DFT results

| formula | case | theory | remark | result |
|---|---|---|---|---|
| α-cristobalite SiO2(101) with 4.9 single silanols per nm² | band of the Sn-O stretch of OH bonded to Hf and Sn (one mode per cell) at the reacting site after the step Sn-O-H* + HfCl4 → Sn-O-HfCl3* + HCl (earlier: SnCl4 binds at O-H and loses Cl as HCl, then H2O replaces the grafted group's Cl with OH, releasing HCl (three times)), 1.6 nm² cell | rev-vdW-DF2 | not checked against measurements; the product may have lower forms; less sure, as it couples to atoms that were held | infrared intensity per cell for polarization perpendicular to the surface 0.5 km/mol |
| (001) face of silicon (2×1 structure, rest of the surface covered with H) | band of the Si-B stretch of BH2 bonded to Ge and Si (one mode per cell) at the reacting site after the step BH3(g) → BH2* + H* (at the two atoms of one dimer (bare Si and bare Ge)), 2.4 nm² surface cell | GGA-PBEsol | not checked against measurements; other bonds also changed, which the equation doesn't show; the product may have lower forms; rough, from few k-points | sum of the two in-plane components of the infrared intensity per cell 3.5 km/mol |